Computed values

Within MACE-MPA-0 (machine-learned potential), CuKS (space group #194) (remark: without LO-TO splitting) is found to have an ω_max(Γ) of 224 cm⁻¹.
Within evGW0@r²SCAN, AuCaSrAs (space group #216) is found to have a calculated bandgap energy of 0.82 eV.
Within DFT (LDA), ZnS (space group P3m1) (-1.5% biaxial strain in the (10-10) plane) is found to have an E_strained − E_unstrained of 3.997 meV/atom and an average in-plane normal stress (+ tensile, − compressive) of -2.307 GPa.
ZrBi2CaO6 (space group #146) was studied in DFT-PBEsol, where its G_VRH equals 30.92 GPa, its Hill-averaged Young's modulus equals 83.32 GPa, its C11 equals 163.6 GPa, its C12 equals 111.8 GPa and its C13 equals 52.70 GPa.
Within MACE-MPA-0 (machine-learned potential), ScZrZn4Ga2 (space group P-6m2) is found to have a lowest optical phonon frequency at Γ (imaginary shown as negative) of 92.59 cm⁻¹.
Within r²SCAN-L, Nb4C2SiSn (space group P-6m2) (on the lattice of Hf4C2SiSn) is found to have a mean density of states in a window of roughly ±0.2 eV centred on E_F of 0.556 states/eV per atom.
Within DD-r²SCANH, ordered Hf0.5Zr0.5O2 (space group #31) (ε_[100] = -1.5%, uniaxial) is found to have a calculated lowest direct band-gap energy E_dir of 4.980 eV.
TiHfN2O (space group #107) was studied in DFT-PBEsol, where its C33 equals 269.2 GPa, its C44 equals 22.36 GPa, its Poisson's ratio ν_H in the Hill approximation equals 0.382, its longitudinal wave speed c_L in a polycrystal equals 6.266 km s⁻¹, its polycrystalline shear wave velocity equals 2.743 km s⁻¹ and its Debye temperature from elastic constants equals 369.7 K.
Within PET-OMAD-S (machine-learned potential), ZnAgCd2 (space group #6) is found to have a V/N of 17.8 Å3/atom.
Within SevenNet-0 (machine-learned potential), Al5NiY3 (space group #189) is found to have a compression modulus of 77 GPa.
Within DFT-r2SCAN, Bi2MgO6 (space group #136) ((001)-plane biaxial strain: -0.5%) is found to have a lattice parameter a of 4.819 angstrom, a c-axis length of 9.796 angstrom, a ρ_calc of 7.859 g/cm3, an average nearest-neighbor distance of 2.082 angstrom, a minimum distance from O to its nearest neighbors of 2.065 angstrom and a maximum first-shell bond length around oxygen of 2.113 angstrom. Experimentally, unstrained Bi2MgO6 (trirutile, P42/mnm) has a = 4.826, c = 9.719 Å (X-ray diffraction).
ordered Ta1.5Nb1.5C2 (space group #38) was studied in r²SCAN+SOC, where its mean density of states in a window of roughly ±0.4 eV centred on E_F equals 0.408 states/eV per atom and its mixing energy relative to Nb3C2 and Ta3C2 in the P4/mbm structure equals 4.585 meV/atom.
CdCu2GeSSe3 (space group #8) (under 1 GPa) was studied in DFT-HSE06, where its calculated lowest direct band-gap energy E_dir equals 1.122 eV.
Cu2FeSiS4 (space group I-42m) was studied in DFT-HSE06 (remark: not the ground state), where its calculated bandgap energy equals 2.24 eV.
Within DFT (LDA), Li2H6PtO6 (space group #147) ((0001)-plane biaxial strain: -2.25%) is found to have a calculated lowest direct band-gap energy E_dir of 2.678 eV.
AuCs4RbP2 (space group #166) was studied in DFT-r2SCAN, where its calculated lowest direct band-gap energy E_dir equals 1.481 eV.
Within DFT-HSE06, AgMgCsS2 (space group #67) ((010)-plane biaxial strain: -3%) is found to have a lowest optical phonon frequency at Γ (imaginary shown as negative) of 28.72 cm⁻¹.
Within DFT-HSE06, BaFr2Cl4 (space group #139) is found to have a V/N of 45.8 Å3/atom.
Within DFT-r2SCAN, BiHgOSe (space group #5) is found to have a calculated lowest direct band-gap energy E_dir of 1.868 eV.
Within DFT-r2SCAN, CdBeGeO4 (space group #82) is found to have a calculated bandgap energy of 3.16 eV.
ordered Ga0.5Al0.5N (space group #160) (under 4 GPa) was studied in DFT-PBEsol, where its V/N equals 10.7 Å3/atom.
TiIn2CaO6 (space group #146) (under 9 GPa) was studied in DFT-HSE06, where its calculated bandgap energy equals 4.62 eV.
NbCu3SeTe3 (space group #160) was studied in PET-OMAD-S (machine-learned potential), where its formation enthalpy equals -0.29 eV per atom.
Within N12-SX, AlInPAs (space group #160) is found to have a calculated lowest direct band-gap energy E_dir of 2.257 eV.